We ran DD-PBE0 on O_i in a-In-Ga-O (In:Ga = 1:5) (at a site where it rests at charge 0 as a peroxide ion, with O bonded to Ga at 1.97 Å, Ga at 2.01 Å, and O bonded to Ga at 1.95 Å, In at 2.23 Å) (remark: a learned potential made the glass; not checked against measurements, and a related check on crystals missed; a single hole may be bound too weakly; one site in one model) and found that its effective correlation energy U is -1.19 eV.

When an O vacancy in the near-interface region of amorphous Al₂O₃ on a single WSe₂ layer (5.8 Å into the amorphous Al2O3 from interface 1, at a site bonded to 4 Al) is calculated with HISS (remark: one site in one model; an unsure charge correction; a lower structure may be missing; the same calculation in HSE06 missed its lab check), the effective correlation energy U (charge +1) is -1.44 eV.

We ran TASK on a near-interfacial As vacancy in the Al₂O₃/GaAs(001) heterostructure (Ga-terminated substrate) (7.6 Å into the GaAs from interface 1, the upper cation-terminated (001) face of GaAs against Al2O3, at a site bonded to 4 Ga) (remark: one site in one model; the defect moves or rebonds away from this site; not converged with the cell's size; the same calculation in HSE06 missed its lab check) and found that its effective correlation energy U (charge -1) is 0.81 eV and its effective correlation energy U (charge -2) is -0.62 eV.

When interstitial H in the Al₂O₃/Ge(001) interface region (7.0 Å into the Ge from interface 2, the lower (001) face of Ge against Al2O3, bonded to 2 Ge at charge +1, bonded to 1 Ge at charge -1) is calculated with r2SCAN meta-GGA (remark: one site in one model; the same calculation in HSE06 missed its lab check), the effective correlation energy U (charge 0) is -0.33 eV.

When N_O defect near the interface between amorphous Al₂O₃ and the amorphous InGa₃Zn₂O₈ beneath it (0.2 Å into the amorphous InGa3Zn2O8 from interface 1, at a site bonded to 1 Al + 1 Ga + 1 Zn) is calculated with r2SCAN meta-GGA (remark: one site in one model; a nearby site is lower; a lower state of another sort isn't counted; includes a wider rearrangement of the stack; not converged with the cell's size; the same calculation in HSE06 missed its lab check), the effective correlation energy U (charge +3) is 0.47 eV and the effective correlation energy U (charge +2) is 0.48 eV.

When Zn on Al's site near the interface of amorphous Al2O3 on amorphous InGaZn4O7 (5.1 Å into the amorphous Al2O3 from interface 2, at a site bonded to 5 O) is calculated with HISS (remark: one site in one model; includes a wider rearrangement of the stack; involves a charge at which the stack's own anions bond to each other; not converged with the cell's size; the same calculation in HSE06 missed its lab check), the effective correlation energy U (charge 0) is -1.48 eV.

When an O vacancy near the interface of SiO2 on the polar faces of Al0.25Ga0.75N (1.4 Å into the amorphous SiO2 from interface 1, the metal face, (0001), of Al0.25Ga0.75N against SiO2, at a site bonded to 1 Ga + 2 Si) is calculated with HSE06 hybrid DFT (remark: one site in one model; includes a wider rearrangement of the stack; not converged with the cell's size; this method missed its lab check), the effective correlation energy U (charge -1) is -0.82 eV.

When an interstitial O2 molecule in amorphous In-Ga-Zn oxide (In:Ga:Zn = 1:1:2) (mean over sites beside voids) is calculated with HISS (remark: a learned potential made the glass; not checked against measurements, and a related check on crystals missed), the effective correlation energy U is 0.01 eV.

When a Si vacancy near the interface of Al2O3 on Si(001) (8.6 Å into the Si from interface 1, the upper (001) face of Si against Al2O3, at a site bonded to 4 Si) is calculated with HSE06 hybrid DFT (remark: one site in one model; a nearby site is lower; a lower state of another sort isn't counted; the defect moves or rebonds away from this site; this method missed its lab check), the effective correlation energy U (charge 0) is 0.48 eV and the effective correlation energy U (charge -1) is 0.39 eV.

When In on Hf's site near the interface of amorphous HfO2 on amorphous InGaZn4O7 (2.6 Å into the amorphous HfO2 from interface 1, at a site bonded to 7 O) is calculated with HISS (remark: one site in one model; includes a wider rearrangement of the stack; involves a charge at which the stack's own anions bond to each other; the same calculation in HSE06 missed its lab check), the effective correlation energy U (charge 0) is -0.32 eV.

We ran HISS on interstitial H near the interface of Al2O3 on In-terminated InP(001) (0.3 Å into the InP from interface 2, the lower cation-terminated (001) face of InP against Al2O3, bonded to 1 O at charge +1, bonded to 1 O at charge -1) (remark: one site in one model; includes a wider rearrangement of the stack; the H stays a proton, with its electrons on the stack's own atoms; not converged with the cell's size; the same calculation in HSE06 missed its lab check) and found that its effective correlation energy U (charge 0) is 0.02 eV.

When interstitial H near the interface of GeO2 on Ge(110) (2.4 Å into the Ge from interface 2, bonded to 2 Ge at charge +1, bonded to 1 Ge at charge -1) is calculated with r2SCAN meta-GGA (remark: one site in one model; the same calculation in HSE06 missed its lab check), the effective correlation energy U (charge 0) is -0.47 eV.

When V_N near the Al₀.₅Ga₀.₅N/GaN(0001) interface, with the Al₀.₅Ga₀.₅N pseudomorphic (1.5 Å into the Al0.5Ga0.5N from interface 2, the N face, (000-1), of GaN against Al0.5Ga0.5N, at a site bonded to 2 Al + 2 Ga) is calculated with HSE06 hybrid DFT (remark: one site in one model; this method missed its lab check), the effective correlation energy U (charge +2) is -0.10 eV, the effective correlation energy U (charge +1) is 2.81 eV and the effective correlation energy U (charge 0) is 0.24 eV.

When interstitial N near the interface of SiO2 on Si3N4 (1.2 Å into the amorphous SiO2 from interface 1, bonded to 1 N at charge +3, bonded to 3 Si at charge -3) is calculated with HISS (remark: one site in one model; includes a wider rearrangement of the stack; the defect moves or rebonds away from this site; its depth differs with its charge; the same calculation in HSE06 missed its lab check), the effective correlation energy U (charge -1) is 2.26 eV.

When O_i in a-In-Ga-O (In:Ga = 1:2) (at a site where it rests at charge 0 as a peroxide ion, with O bonded to Ga at 1.93 Å, In at 2.58 Å, and O bonded to In at 2.09 Å, In at 2.22 Å) is calculated with r2SCAN meta-GGA (remark: a learned potential made the glass; not checked against measurements, and a related check on crystals missed; a single hole may be bound too weakly; one site in one model), the effective correlation energy U is -0.60 eV.

When O-vacancy defect near the interface of an amorphous HfO₂ film on amorphous Al₂O₃ (5.5 Å into the amorphous HfO2 from interface 1, at a site bonded to 3 Hf) is calculated with TASK (remark: one site in one model; not converged with the cell's size; a lower structure may be missing; the same calculation in HSE06 missed its lab check), the effective correlation energy U (charge +1) is -0.41 eV.

When O_i near the a-Al₂O₃/bixbyite In₂O₃(001) interface (2.7 Å into the amorphous Al2O3 from interface 2, bonded to 1 Al + 1 In + 1 O at charge +2, bonded to 2 Al + 2 In at charge -2) is calculated with HISS (remark: one site in one model; the defect moves or rebonds away from this site; not converged with the cell's size; its depth differs with its charge; the same calculation in HSE06 missed its lab check), the effective correlation energy U (charge 0) is 1.78 eV.

When O_i in a-In-Ga-O (In:Ga = 1:1) (at a site where it rests at charge 0 as a peroxide ion, with O bonded to Ga at 1.91 Å, In at 2.38 Å, and O bonded to In at 2.12 Å, In at 2.13 Å) is calculated with HSE06 (relaxed in HSE06) (remark: a learned potential made the glass; not checked against measurements, and a related check on crystals missed; one site in one model), the effective correlation energy U is -0.77 eV.

When interstitial H near the interface of SiO2 on relaxed Si0.5Ge0.5(001) (8.6 Å into the Si0.5Ge0.5 from interface 1, bonded to 2 Si at charge +1, bonded to 1 Si at charge -1) is calculated with HISS (remark: one site in one model; the same calculation in HSE06 missed its lab check), the effective correlation energy U (charge 0) is -0.51 eV.

We ran DD-PBE0 on low-density a-InGaZnO₄ (5.24 g/cm³) with interstitial O (at a site where it rests at charge 0 as a peroxide ion, with O bonded to Zn at 1.96 Å, Zn at 2.10 Å, In at 2.23 Å, and O bonded to Zn at 2.01 Å, In at 2.32 Å) (remark: a learned potential made the glass; not checked against measurements, and a related check on crystals missed; a single hole may be bound too weakly; one site in one model; a lower form exists) and found that its effective correlation energy U is -0.79 eV.

We ran TASK on missing In atom near the interface of an Al₂O₃ film on In₀.₅Ga₀.₅As(110) (7.0 Å into the In0.5Ga0.5As from interface 2, the lower (110) face of In0.5Ga0.5As against Al2O3, at a site bonded to 4 As) (remark: one site in one model; the same calculation in HSE06 missed its lab check) and found that its effective correlation energy U (charge -1) is -0.04 eV and its effective correlation energy U (charge -2) is 0.37 eV.

We ran TASK on a Si vacancy near the interface of nitrided SiO2 on the polar faces of 4H-SiC (0.6 Å into the 4H-SiC from interface 1, the Si face, (0001), of 4H-SiC against nitrided SiO2, at a site bonded to 3 C + 1 N) (remark: one site in one model; the defect moves or rebonds away from this site; the same calculation in HSE06 missed its lab check) and found that its effective correlation energy U (charge +1) is 0.35 eV.

When interstitial H in the SiO₂/Si(001) interface region (0.6 Å into the amorphous SiO2 from interface 1, bonded to 2 Si at charge +1, bonded to 1 Si at charge -1) is calculated with TASK (remark: one site in one model; its rebonding leaves an atom further out short of a bond; its depth differs with its charge; the same calculation in HSE06 missed its lab check), the effective correlation energy U (charge 0) is 0.19 eV.

When an O-vacancy defect near the Hf₀.₅Zr₀.₅O₂(100) (orthorhombic)/Al₂O₃ (amorphous) interface (0.1 Å into the amorphous Al2O3 from interface 2, at a site bonded to 2 Al + 1 Hf + 1 Zr) is calculated with HSE06 hybrid DFT (remark: one site in one model; a broken-symmetry spin state; this method missed its lab check), the effective correlation energy U (charge -1) is 0.32 eV.